First-principles data

When AlN(0001) after 4.0 HF per nm² adsorb on a surface having three Al–OH and one Al–H2O per four top-layer Al atoms (1.00 nm² supercell) is calculated with RPBE//r2SCAN+rVV10 (remark: a rebuilt layer, which a real surface needn't reach; the polar slab has an unscreened field; the starting surface has a lower form), the shift of the vacuum level from the unmodified surface (against the potential deep in the slab) is 0.75 eV.
When a Ga atom (bonded to 4 O; to 5 O without the defect; 2.17 Å from the defect) at an O vacancy (charge +2; the missing O was bonded to 2 In and 1 Ga; nearest metals Ga at 2.2 Å, In at 2.3 Å, In at 2.4 Å, Zn at 3.0 Å and In at 3.0 Å) in amorphous oxide with a metal composition of In:Ga:Zn = 4:1:1 is calculated with DFT (r2SCAN) (remark: not checked against measurements; a learned potential made the glass; includes a lasting rearrangement of the glass; without the cell's charged background, about 0.2 eV higher per unit of positive charge; with the core hole its sign may differ), the initial-state Ga 1s binding-energy shift (relative to its element's mean in the defect-free film) is -0.21 eV and the initial-state Ga 1s binding-energy shift (relative to the same atom without the defect) is 0.07 eV.
We ran PBEsol on rescaled r2SCAN geometries on an isolated [001] nanowire with a diameter of 0.75 nm, made of titanium trialuminide (space group I4/mmm, No. 139) (Al3Ti-type (D022), 24 atoms per axial period, composition Al18Ti6) (remark: not checked against measurements; partly reconstructed from the ideal cut) and found that its excess energy over the bulk crystal (0 K) is 1.069 eV/atom and its excess energy per nominal surface area (0 K) is 2.05 J/m².
When the etch step (*N)2SiF2 + H2O(g) → (*N)SiF2(OH) + *NH (H2O breaking the Si-N back bond; once the site has reacted with 1 HF; the site also has a dative bond to *NH2) on β-Si3N4(0001) with F and NH coverages of 6.0 and 6.0 nm⁻² (cell area 1.50 nm²) is calculated with r2SCAN+rVV10 (remark: this method missed its lab check on barriers; a higher saddle may lie on the way; a lower path may exist; other bonds change too), the reverse barrier is 1.90 eV.
When a Ru atom (bonded to 4 C, and to 2 Ru and 2 Al of the surface) of intact adsorbed (benzene)(1,3-cyclohexadiene)ruthenium on bare RuAl(110) (coverage 1.00 per nm²) is calculated with RPBE ΔSCF on r2SCAN+rVV10 geometries (remark: its lab check passed, but had no case like this; partly dissociated, with a bond stretched by over 18%; at best metastable, as a reacted form is lower; less sure for a transition metal in a compound), the core-level Ru 3d5/2 binding-energy shift (relative to the substrate's own line) is 0.74 eV.
We ran rev-vdW-DF2 on Al(acetylacetonato)(CH3)2 on a (111)-oriented Mo substrate (acac: acetylacetonate) and found that its zero-point energy change on adsorption is -0.12 eV, its net Bader charge on the adsorbate is -1.19 e and its work function change on adsorption (one adsorbate per 1.55 nm²) is -0.44 eV.
When an O vacancy with one H 3.5 Å away (charge 0; as H on metal; the missing O was bonded to 1 In, 1 Ga and 2 Zn; the metals nearest to the vacant site are Zn at 1.6 Å, Ga at 2.1 Å, Zn at 2.2 Å, Zn at 2.2 Å and Zn at 3.6 Å) in amorphous InGaZnO4 (a-InGaZnO4) is calculated with hybrid DFT (HSE06) (remark: not checked against measurements; a learned potential made the glass; a separate and much higher structure than the next lower charge's), the energy relative to the mean of the two neighbouring charge states (positive if this form is never stable) is 3.88 eV.
We ran r2SCAN on r2SCAN+rVV10 geometries on a surface Al atom (bonded to 6 Al, and to 2 O of the adsorbate; 0.2 Å above the adsorbate-free surface's top heavy atom) beside reacted RuO4 (split into O3Ru (on Al) and O (on Al)) on clean Al(111) (surface coverage 0.91 nm⁻²) (remark: other products may be lower) and found that its Bader charge of Al (ground state) is 1.36 e and its Bader charge of Al (with the core hole, counting its charge) is 0.41 e.
When a Si dangling bond (backed by three O) near the interface of SiO2 on Si(001) (model 3) (3.6 Å into the amorphous SiO2 from interface 2, total charge 0, reaction: Si-H + H2O → Si-OH + H2) is calculated with DFT (r2SCAN) (remark: one path at one site in one model; not checked against measurements), the energy of the initial state relative to the neutral passivated site alone and H2O in the gas is -0.29 eV, the energy of the transition state relative to the neutral passivated site alone and H2O in the gas is 1.22 eV and the energy of the final state relative to the neutral passivated site alone and H2O in the gas is -0.98 eV.
We ran binary-encounter-Bethe (BEB) theory on G0W0 levels//ωB97X-D3(BJ) on gaseous RuI(CO)2 (name: dicarbonyliodoruthenium) (remark: not checked against measurements) and found that its peak total electron-impact ionization cross section is 17.0 Å² and its electron energy at the peak of the ionization cross section is 72 eV.
We ran r2SCAN + one-dimensional multiphonon theory with HSE06 coupling on a nearest-neighbor P_N–V_N pair in gallium nitride (M_tot = 1 μ_B at q = 0, M_tot = 0 μ_B at q = -1) (remark: depends on where the coupling is taken; such values missed their lab check badly, and real capture can be far faster) and found that its direct multiphonon capture cross-section at 300 K (electron capture at charge 0) is 5.6e-18 cm².
When an intermediate in the gas-phase ligand-exchange reaction CuI + Al(C2H5)3 → Cu(C2H5) + Al(C2H5)2I (singlet state, old and new bonds both present) is calculated with ωB97X-D3(BJ), the entropy at 298 K and 1 bar relative to the separated reactants is -166.7 J/(mol K), the Cu-Al distance (additional bond between the two reactants) is 2.36 Å, the Cu-Al Mayer bond order (additional bond between the two reactants) is 0.26 and the total Hirshfeld charge on the first reactant's atoms is 0.16 e.
When V migration by the vacancy mechanism in Nb2N (space group P-31m) (on Nb's site, paired with a vacancy of Nb) is calculated with optB86b-vdW on r2SCAN geometries (remark: the same calculation in r2SCAN missed its lab check), the activation energy of diffusion at a fixed vacancy concentration is 2.80 eV.
When the insertion reaction AlH(CH3)2 + GeH2 → AlH(GeH2CH3)(CH3) in the gas phase is calculated with ωB97X-D3(BJ), the Hirshfeld charge on the Al in the product is 0.46 e and the Hirshfeld charge on the Ge in the product is 0.12 e.
When an O atom (bonded to 2 In and 1 Zn; 3.30 Å from the defect) at an O vacancy holding one H (charge -1; as H on metal; the missing O was bonded to 3 In and 1 Zn; nearest metals In at 2.1 Å, In at 2.1 Å, Zn at 2.2 Å, In at 2.6 Å and Zn at 3.7 Å) in amorphous oxide with a metal composition of In:Ga:Zn = 10:1:1 is calculated with LAK on r2SCAN geometries (remark: such values missed their lab check; a learned potential made the glass; it may ionize in a larger cell; metals trap two of the electrons, and in HSE06 such forms are almost never as stable as charge +1), the quadrupole coupling C_Q of ¹⁷O is -4.80 MHz.
When the gas-phase dissociative electron attachment e⁻ + Co(EtCp)(OH) → Co(EtCp)⁻ + OH is calculated with ωB97M-V//ωB97X-D3(BJ) (remark: not checked against measurements), the thermochemical threshold energy at 0 K is 3.58 eV.
When the reaction SiCl3* → SiCl2* + Cl* on Mo/Si-terminated tetragonal MoSi2(110) is calculated with harmonic transition-state theory on r2SCAN+rVV10//rev-vdW-DF2 (remark: the same calculation in rev-vdW-DF2 missed its lab check on barriers), the log10 of the backward rate constant in s⁻¹ (300 °C, per site at unit coverages) is 9.5.
We ran r2SCAN+rVV10 on a gain peak (mostly the antisymmetric deformation of CH3 bonded to C) in the infrared difference spectrum (after less before, reacting groups only, field normal to the surface, 20 cm-1 line width) of the step O-SiMe3* + ZnEt2 → O-ZnEt* + SiMe3Et (earlier: SiMe3(NMe2) binds at O-H and loses NMe2 as HNMe2) on (101)-oriented alpha-cristobalite SiO2 with 4.9 Q3 Si-OH surface sites per nm² (1.6 nm² surface cell) (remark: not checked against measurements; the product may have lower forms) and found that its infrared intensity gained (per cell, as that of one line of the same height) is 1.9 km/mol.
When a Si atom (bonded to H and 3 C, and to Hf of the surface) of intact adsorbed SiHMe3 on bare monoclinic HfO2(001) (coverage 0.95 per nm²) is calculated with HSE06 ΔSCF on r2SCAN+rVV10 geometries (remark: its lab check passed, but had no case like this; the surface is metastable, as it has a lower form; at best metastable, as a reacted form is lower), the core-level Si 2p3/2 binding energy (from the vacuum level of the adsorbate-free surface, calibrated to one measured line) is 106.43 eV.
We ran PW6B95-D3(BJ)//ωB97X-D3(BJ) on the gas-phase oxygen transfer WCp2 + N2O → WOCp2 + N2 (remark: the same calculation in ωB97M-V missed its lab check on activation energies; spin-contaminated; strong spin-orbit coupling is left out; a far lower saddle may exist) and found that its activation enthalpy at 298 K (from separated reactants, singlet path) is 36.4 kJ/mol.
We ran transition-state theory on ωB97M-V//r2SCAN+rVV10 on the reaction O-H* + ZnEt2 → O-ZnEt* + C2H6 (first ligand exchange) on Ge(100)-(2×1), with one OH and one H on each dimer, and every OH on the same side of the row (1.28 nm² cell) (remark: r2SCAN+rVV10 missed its lab check on barriers) and found that its log10 of the rate constant of crossing the barrier in s⁻¹ (from the adsorbed state, 100 °C) is 1.6, its log10 of the rate constant of crossing the barrier in s⁻¹ (from the adsorbed state, 200 °C) is 3.8, its log10 of the rate constant of crossing the barrier in s⁻¹ (from the adsorbed state, 300 °C) is 5.2 and its log10 of the rate constant of crossing the barrier in s⁻¹ (from the adsorbed state, 400 °C) is 6.3.
We ran LAK on r2SCAN geometries on a Zn atom (bonded to 4 O; 3.04 Å from the defect) at an O vacancy (charge 0; the missing O was bonded to 3 In; nearest metals In at 1.8 Å, In at 1.9 Å, In at 2.4 Å, Zn at 3.0 Å and In at 3.8 Å) in amorphous In-Zn oxide (In:Zn = 5:1) (remark: such values missed their lab check; a learned potential made the glass) and found that its quadrupole coupling C_Q of ⁶⁷Zn is -20.7 MHz.
We ran rev-vdW-DF2//r2SCAN+rVV10 on the removal of one surface atom as TiBr4(g) on initially bare rutile TiO2(110), after adsorbing 7.8 HBr per nm² (1.15 nm² cell) (remark: not checked against measurements; a rebuilt layer, which a real surface needn't reach; an upper bound; sensitive to the slab's thickness) and found that its removal energy (at the easiest site found, with any ligands taken from the surface) is 1.86 eV.
When a Fe_Ge center in rutile germanium dioxide (charge -1, spin 5/2, about D2h symmetry, nucleus: Ge with 6 O at 1.85 to 1.93 Å, 3.42 Å from the atom with the most spin, mean of 4 alike) is calculated with hybrid DFT (HSE06) (remark: the isotropic part lacks core polarization), the principal ⁷³Ge hyperfine value (smallest in size) is -0.56 MHz, the principal ⁷³Ge hyperfine value (middle in size) is -0.61 MHz and the principal ⁷³Ge hyperfine value (largest in size) is -0.87 MHz.
When the aqueous cleavage of the Si-H bond of SiH3-H by F⁻ with NH4⁺ (microsolvated by 3 additional H2O, c(preassociated etchant) = 1 mol/L, associative path) is calculated with r2SCAN-D4/SMD//B3LYP-D4 (remark: this method missed its lab check; the change with temperature is unreliable), the log10 of the Eyring rate per bond in s⁻¹ (80 °C, 1 mol/L of preassociated etchant) is 0.7.
We ran optB86b-vdW on WSSe (S-W-Se upward) sliding atop WSSe (Se-W-S upward) from AbA BcB to AbA CaC stacking (under 2 GPa of vertical compressive stress, atomic planes lettered upward, capitals mark anions) (remark: not checked against measurements) and found that its lattice constant (fixed at the lone layer's) is 3.232 Å, its change in the electrostatic potential step (vacuum above minus below) is 200.6 mV, its switchable 2D polarization (half the magnitude of the change in the vertical dipole per area) is 0.888 pC/m, its 2D elastic constant C11 of one layer is 138.3 N/m and its 2D elastic constant C12 of one layer is 26.7 N/m.
When a Cl atom (bonded to Al of the surface) of reacted SiHCl3 (split into Cl2HSi (on O) and Cl (on Al)) on amorphous Al2O3 bearing 7.2 fluorine atoms per square nanometer (surface coverage 0.90 nm⁻²) is calculated with PBEsol ΔSCF on r2SCAN+rVV10 geometries (remark: its lab check passed, but had no case like this; one small patch, and a learned potential made the glass; the surface is metastable, as it has a lower form; other products may be lower), the core-level Cl 2p3/2 binding energy (from the vacuum level of the adsorbate-free surface, calibrated to one measured line) is 204.74 eV.
When the reaction SiI3OCH(CH3)2* → CH3CH(CH3)O* + SiI3* on Si/Ti-terminated Ti5Si3(0001) is calculated with rev-vdW-DF2 (remark: not checked against measurements; the program warned about an electronic state; an adsorbate has partly split), the reaction energy (each species adsorbed separately) is -2.10 eV.
We ran ωB97M-V//ωB97X-D3(BJ) on the gas-phase ion-pair formation e⁻ + Co(CO)2(NO)(PMe3) → Co(CO)2(NO)⁻ + PMe3⁺ + e⁻ (remark: not checked against measurements; spin-contaminated) and found that its thermochemical threshold energy at 0 K is 7.81 eV.
When P hopping between interstitial positions in Mo3Al (space group Pm-3n, No. 223) (exposed to PH3 and H2 at 1 bar each, extrapolated from infinite dilution, ignoring compound formation) is calculated with PBEsol + harmonic transition-state theory on rescaled r2SCAN geometries and vibrations (remark: not checked against measurements), the log10 of the permeability in atoms/(m s) (100 °C) is -34.5, the log10 of the permeability in atoms/(m s) (400 °C) is -8.8 and the log10 of the permeability in atoms/(m s) (800 °C) is 3.2.
We ran RPBE on r2SCAN+rVV10 geometries on Nb single atom on pristine 1T-phase PtS2 monolayer, free-standing (remark: not checked against measurements; at its deepest site the atom has taken the place of one Pt, which it pushed off) and found that its barrier to pass through the sheet from its deepest site is 2.21 eV.
We ran optB88-vdW on rev-vdW-DF2 geometries on an ordered monolayer of the sulfonic acid C8H18O3S (R-SO3H → RSO3* + ½ H2, R = octyl) on clean Au(111) (1-molecule cell, 4.58 molecules/nm²) (remark: not checked against measurements; without the herringbone reconstruction) and found that its reaction energy per molecule (from the uncoated surface and the gas, negative if favourable) is -1.12 eV.